tetragonal Ba2Nb5O9(001)/tetragonal SnO2(110); r2SCAN+rVV10 (remark: this method failed a lab check: work of separation); work of separation: 1.73 J/m²
fcc Rh(111)/hcp Os(0001); r2SCAN+rVV10; work of separation: 6.25 J/m²; shortest distance across: 2.66 Å; contact potential: -0.284 eV
cubic RbCl(100)/orthorhombic GeAsSe(001); r2SCAN+rVV10; work of separation: 0.210 J/m²; shortest distance across: 3.40 Å; interface dipole: -0.371 eV
monoclinic As2Te3(001)/cubic ZrO2(111); r2SCAN+rVV10; work of separation: 0.352 J/m²; shortest distance across: 1.83 Å; interface dipole: 0.208 eV
CsCl-type TbZn(100)/cubic SrO(100); r2SCAN+rVV10 (remark: this method failed a lab check: work of separation); work of separation: 1.60 J/m²
rhombohedral KLaS2(0001)/rhombohedral RbSmS2(0001), fit 2; r2SCAN+rVV10; work of separation: 1.24 J/m²; shortest distance across: 3.24 Å; interface dipole: 0.272 eV
Fe(110) on a Hf-ended SrHfO3(101) (orthorhombic perovskite type) substrate; r2SCAN+rVV10 (remark: this method failed a lab check: a work of adhesion's change between two substrates); work of separation: 1.88 J/m²; work of adhesion (at most twice the metal's surface energy): 1.88 J/m²; contact angle: 110 degrees
orthorhombic Ru4Si3(001)/cubic SrO(100); r2SCAN+rVV10 (remark: this method failed a lab check: work of separation); work of separation: 1.12 J/m²
orthorhombic Pd7Se4(010)/TiSi2(010) (Fddd); r2SCAN+rVV10; work of separation: 2.79 J/m²; shortest distance across: 2.26 Å; contact potential: 0.720 eV
cubic SrTe(100)/TiO2(100) (P4_2/mnm); r2SCAN+rVV10; work of separation: 0.709 J/m²; shortest distance across: 2.45 Å; interface dipole: -1.02 eV
tetragonal MgF2(110)/hexagonal CdS(10-10); r2SCAN+rVV10; work of separation: 0.793 J/m²; shortest distance across: 2.29 Å; interface dipole: 0.268 eV
Fm-3m BaO(100) on P4/nmm ThOS(001); r2SCAN+rVV10; work of separation: 0.527 J/m²; shortest distance across: 3.22 Å; interface dipole: -1.37 eV
cubic GaN(110)/cubic BP(110); r2SCAN+rVV10; work of separation: 4.09 J/m²; shortest distance across: 1.58 Å; interface dipole: -1.39 eV
Pnma Sb2Se3(100) on Pnma Sb2S3(100); r2SCAN+rVV10; work of separation: 0.427 J/m²; shortest distance across: 3.38 Å; interface dipole: -0.0783 eV
trirutile Bi2MgO6(100)/HfO2(001) (Pbca); r2SCAN+rVV10; work of separation: 2.31 J/m²; shortest distance across: 1.98 Å; interface dipole: -0.292 eV
matlockite-type PbBrF(001)/tetragonal AuI(001); r2SCAN+rVV10; work of separation: 0.257 J/m²; shortest distance across: 3.94 Å; interface dipole: 0.412 eV
cubic CaF2(110)/tetragonal Si3Ge(112) [diamond structure (110)]; r2SCAN+rVV10; work of separation: 0.881 J/m²; shortest distance across: 1.78 Å; interface dipole: -3.29 eV
cubic Si(110)/rhombohedral RbHoO2(10-14), fit 3; r2SCAN+rVV10; work of separation: 1.32 J/m²; shortest distance across: 1.70 Å; interface dipole: 3.07 eV
Fm-3m Xe(100) on R3c Ag3AsS3(11-20); r2SCAN+rVV10; work of separation: 0.178 J/m²; shortest distance across: 3.27 Å; interface dipole: -0.405 eV
hexagonal MoN(10-10)/α-Pt2Si(100); r2SCAN+rVV10; work of separation: 2.63 J/m²; shortest distance across: 2.05 Å; contact potential: -1.16 eV
HfO2(001) (Pbca)/tetragonal ZnP2(001); r2SCAN+rVV10; work of separation: 0.786 J/m²; shortest distance across: 2.00 Å; interface dipole: 0.546 eV
P63/mmc Ru(0001) on P63/mmc Tm(0001); r2SCAN+rVV10; work of separation: 4.37 J/m²; shortest distance across: 2.54 Å; contact potential: 1.74 eV
Fm-3m KF(100) on I41/a SrMoO4(001); r2SCAN+rVV10; work of separation: 0.548 J/m²; shortest distance across: 2.50 Å; interface dipole: -1.53 eV
cubic NaBr(100)/rhombohedral KHoS2(10-14); r2SCAN+rVV10; work of separation: 0.647 J/m²; shortest distance across: 2.79 Å; interface dipole: 0.00508 eV
monoclinic Cu2SiS3(010)/cubic SrZrO3(110); r2SCAN+rVV10; work of separation: 1.50 J/m²; shortest distance across: 1.63 Å; interface dipole: 1.57 eV
cubic KBr(100)/CdSb-type ZnAs(100); r2SCAN+rVV10; work of separation: 0.190 J/m²; shortest distance across: 3.44 Å; interface dipole: -0.349 eV
tetragonal WO3(001)/α-CdP2(100); r2SCAN+rVV10; work of separation: 0.563 J/m²; shortest distance across: 2.24 Å; interface dipole: 1.57 eV
cubic CdSe(111)A/trigonal Se(10-10); r2SCAN+rVV10; work of separation: 0.315 J/m²; shortest distance across: 3.08 Å; interface dipole: 0.346 eV
Pm-3m BaZrO3(110) on F-43m InAs(110); r2SCAN+rVV10; work of separation: 1.16 J/m²; shortest distance across: 2.18 Å; interface dipole: -1.34 eV
body-centered tetragonal In(101)/rhombohedral Ga2O3(0001); r2SCAN+rVV10 (remark: this method failed a lab check: work of separation); work of separation: 1.00 J/m²
Fm-3m Mg2Si(110) on F-43m BeSe(110); r2SCAN+rVV10; work of separation: 0.448 J/m²; shortest distance across: 2.41 Å; interface dipole: -0.709 eV
tetragonal SnO2(110)/cubic SrTiO3(110); r2SCAN+rVV10; work of separation: 1.05 J/m²; shortest distance across: 2.03 Å; interface dipole: 1.02 eV